According to transition-state theory on HSE06-D3(BJ)//r2SCAN+rVV10 with a CCSD(T) cluster correction, the etch step (*O)2SiF2 + HCl(g) + NH3(g) → (*O)SiClF2 + *OH + NH3(g) (HCl breaking the Si-O back bond, with NH3 as the proton's relay; once the site has reacted with 1 HF) on hydroxylated α-cristobalite SiO2(101) (4.9 OH/nm², single silanols) (1.63 nm² cell) (remark: r2SCAN+rVV10 missed its lab check on barriers; a higher saddle may lie on the way; a proton is already shared or passed in the adsorbed state; the products lie above the transition state; the saddle covers only a later part of the step) has a log10 of the rate constant of crossing the barrier in s⁻¹ (from the adsorbed state, 25 °C) of -11.3, a log10 of the rate constant of crossing the barrier in s⁻¹ (from the adsorbed state, 250 °C) of -1.1 and a log10 of the rate constant of crossing the barrier in s⁻¹ (from the adsorbed state, 600 °C) of 4.4. According to transition-state theory on HSE06-D3(BJ)//r2SCAN+rVV10, the reaction N-H* + As(NMe2)3 → N-As(NMe2)2* + HNMe2 (first ligand exchange) on (0001) face of β-Si3N4 bearing 6.0 NH2 and 6.0 NH per 100 Å² (1.50 nm² cell) (remark: r2SCAN+rVV10 missed its lab check on barriers) has a log10 of the rate constant of crossing the barrier in s⁻¹ (from the adsorbed state, 100 °C) of -5.6, a log10 of the rate constant of crossing the barrier in s⁻¹ (from the adsorbed state, 200 °C) of -1.8, a log10 of the rate constant of crossing the barrier in s⁻¹ (from the adsorbed state, 300 °C) of 0.7 and a log10 of the rate constant of crossing the barrier in s⁻¹ (from the adsorbed state, 400 °C) of 2.4. At the transition-state theory on HSE06-D3(BJ)//r2SCAN+rVV10 with a ωB97M-V cluster correction level, the reaction Si-H* + InCl3 → Si-InCl2* + HCl (ligand exchange on a hydrogen-ended surface) on Si(100)-(2×1):H (one H per dimer atom) (1.18 nm² cell) (remark: not checked against measurements; a higher saddle may lie on the way; other bonds change too) shows a log10 of the rate constant of crossing the barrier in s⁻¹ (from the adsorbed state, 300 °C) of 1.7 and a log10 of the rate constant of crossing the barrier in s⁻¹ (from the adsorbed state, 400 °C) of 3.4.